Computed values

According to rev-vdW-DF2, the band of the rock of CH3 bonded to C (mixed with the rock of CH2 bonded to C and O; the highest in wavenumber of 3 such; one mode per cell) at the reacting site after the step O-H* + SiMe3(OEt) → O-SiMe2(OEt)* + CH4 on alpha-cristobalite SiO2 (101) surface carrying 4.9 × 10¹⁴ single silanols/cm² (supercell cross-section 1.6 nm²) (remark: such values missed their lab check in r2SCAN+rVV10; the product may have lower forms) has an ω_harm of 1136 cm^-1.